First-principles data

- SiAsSe (space group P2/m, no. 10): r2SCAN+rVV10 volume 25.5 Å³/atom